Computed values

α-cristobalite SiO2(101) with 4.9 single silanols per nm², O atom (in C4H10AlO4; bonded to H and O) of the adsorbed product of the step O-AlMe(OiPr)* + O3 → O-AlMe(OCMe2-OOOH)* (earlier: AlMe2(OiPr) monomer binds at O-H and loses Me as CH4), coverage 0.61 per nm²
functional: r2SCAN ΔSCF on r2SCAN+rVV10 geometries
remark: its lab check passed, but had no case like this; the product may have lower forms
initial-state O 1s chemical shift referenced to the substrate signal: 1.28 eV